First-principles data

Compound  Space group  System  Functional  Remark  Highest Γ-point phonon frequency [cm⁻¹]
NbTiRuC  P-6m2  -  PET-OMAD-S (machine-learned potential)  without LO-TO splitting  636
Cd$_3$ZnSe$_4$  Amm2  shear strain of +2.4% between the [010] and [100] directions  HSE06 hybrid DFT  without LO-TO splitting  193
Ga$_4$NP$_2$As  Pmm2  -  HSE06 hybrid DFT  without LO-TO splitting  479
NbPt$_2$Ni  I$\bar{4}$m2  -  GGA-PBEsol  without LO-TO splitting  199
WMoS$_4$  P$\bar{6}$m2  uniaxial strain ε = -2% along [11$\bar{2}$0]  rev-vdW-DF2  without LO-TO splitting  463
MgHf$_2$In  Fm$\bar{3}$m  -  GGA-PBEsol  without LO-TO splitting  253
Bi2O2ClI  P4mm  -  r2SCAN meta-GGA  without LO-TO splitting  471
LaCuAs  P6$_3$/mmc  lattice fixed to that of LaAgAs  optPBE-vdW  without LO-TO splitting  134
BaMg$_2$Pt  R3m  -  MACE-MPA-0 (machine-learned potential)  without LO-TO splitting  294
ordered In0.2Ga0.2Al0.6As  Imm2  -  PET-MAD-S 1.6 (machine-learned potential)  without LO-TO splitting  389
K$_3$NaTe$_2$  P$\bar{4}$m2  -  SevenNet-0 (machine-learned potential)  without LO-TO splitting  133
MgBiSbF$_{12}$  P1  -1.5% isotropic strain within the (001) plane  HSE06+D3(BJ)  without LO-TO splitting  712